Simulation summary

the gas-phase protolysis B(CH3)(NH2)2 + NH3 → B(NH2)3 + CH4 by PBE0-D3(BJ)//ωB97X-D3(BJ) (remark: the same calculation in ωB97M-V missed its lab check on activation energies) → ΔH‡(298 K) relative to separated reactants on the singlet surface 190.7 kJ mol⁻¹